{"formula": "amorphous Si3N4 with 4.3 NH2 and 4.3 NH per nm²", "case": "etch step (*N)3SiF + HF(g) + NH3(g) → (*N)2SiF2 + *NH + NH3(g) (HF breaking the Si-N back bond, with NH3 as the proton's relay), at the Si that starts bonded to F at 1.61, N at 1.74, N at 1.74 and N at 1.75 Å, whose 1.74 Å bond breaks, 1.16 nm² cell", "xc": "r2SCAN+rVV10", "remark": "one patch of a glass that a learned potential made; one site of one small amorphous model; the surface is metastable, as it has a lower form", "highest occupied level of the slab (before the step, relative to vacuum) [eV]": -4.72, "lowest unoccupied level of the slab (before the step, relative to vacuum) [eV]": -0.86}
{"formula": "a-Al₂O₃ (7.2 OH/nm²)", "case": "inhibitor layer of hexamethyldisilazane (bound by SiMe3(NHSiMe3) + H* → SiC3H9* + SiC3H11N), A = 1.11 nm², θ = 0.9 molecules nm⁻²", "xc": "r2SCAN+rVV10", "remark": "one patch of a glass that a learned potential made; the slab has a lower form; this layer may not form", "highest occupied level of the slab (relative to vacuum) [eV]": -6.50, "lowest unoccupied level of the slab (relative to vacuum) [eV]": -2.17}
{"formula": "Si(100)-p(2×2) + 5.1 HF/nm², adsorbed on the bare buckled-dimer surface", "case": "lateral cell area of 1.18 nm²", "xc": "HSE06//r2SCAN+rVV10", "remark": "a rebuilt layer, which a real surface needn't reach; r2SCAN+rVV10 missed its lab check on level shifts", "highest occupied level of the slab (relative to vacuum) [eV]": -6.08, "lowest unoccupied level of the slab (relative to vacuum) [eV]": -4.25}
{"formula": "a-SiO₂ (4.1 OH/nm²)", "case": "etch step (*O)2SiF2 + CH2F2(g) → (*O)SiF3 + *OCH2F (CH2F2 breaking the Si-O back bond; once the site has reacted with 1 HF), fourfold-coordinated Si, initially 1.57/1.58 Å from its F neighbors and 1.60/1.61 Å from its O neighbors, 1.61 Å bond dissociates, 1.45 nm² simulation cell", "xc": "r2SCAN+rVV10", "remark": "one patch of a glass that a learned potential made; one site of one small amorphous model; the surface is metastable, as it has a lower form", "highest occupied level of the slab (before the step, relative to vacuum) [eV]": -8.03, "lowest unoccupied level of the slab (before the step, relative to vacuum) [eV]": -1.70, "change in the cell's outward dipole (at the transition state, from the surface before the step) [e Å]": -0.05}
{"formula": "hydroxylated monoclinic HfO₂(001) with a bridging OH coverage of 7.6 per nm², in which 1.9 OH per nm² have been replaced by Cl", "case": "lateral cell area of 1.05 nm²", "xc": "r2SCAN+rVV10", "highest occupied level of the slab (relative to vacuum) [eV]": -7.06, "lowest unoccupied level of the slab (relative to vacuum) [eV]": -2.51}
{"formula": "NiCl₂(101̄4) carrying one additional NiCl₂ formula unit", "case": "lateral cell area of 1.44 nm²", "xc": "HSE06-D3(BJ)//r2SCAN+rVV10", "highest occupied level of the slab (relative to vacuum) [eV]": -8.11, "lowest unoccupied level of the slab (relative to vacuum) [eV]": -4.64}
{"formula": "monolayer MoS2, with one top S in 16 missing", "case": "etch step SF6(g) → F (on 3 Mo) + SF5 (near the surface, with no covalent bond to it), where the SF5 is held as an anion (SF6 breaking its S-F bond), periodic slab with a lateral area of 1.40 nm²", "xc": "r2SCAN+rVV10", "remark": "its k-points omit Γ, so the gap may be too wide", "highest occupied level of the slab (before the step, relative to vacuum) [eV]": -6.07, "lowest unoccupied level of the slab (before the step, relative to vacuum) [eV]": -4.85}
{"formula": "Si₀.₅Ge₀.₅(100) with coadsorbed OH (on every dimer Si) and H (on every dimer Ge) in an alternating-side pattern along the row", "case": "etch step (*Ge)(*GeH)(*Si)Si(OH) + HF(g) + H2O(g) → (*Ge)(*GeH)SiF(OH) + *SiH + H2O(g) (HF breaking the Si-Si back bond, with H2O as the proton's relay), silicon atom with starting bonds of 1.66 Å to oxygen, 2.36 Å to silicon and 2.40 and 2.47 Å to germanium, losing the 2.36 Å bond, 1.22 nm² simulation cell", "xc": "r2SCAN+rVV10", "remark": "its k-points omit Γ, so the gap may be too wide; one random arrangement of the alloy", "highest occupied level of the slab (before the step, relative to vacuum) [eV]": -4.73, "lowest unoccupied level of the slab (before the step, relative to vacuum) [eV]": -3.24}